First-principles data

Crystal	Theory	Shortest C-Ir distance (adsorbate C, surface Ir) [Å]	C–H bond length in the adsorbate [Å]	Maximum C-C bond length within the adsorbate [Å]
CHCHCCH on Ir(100)	rev-vdW-DF2	2.01	1.10	1.49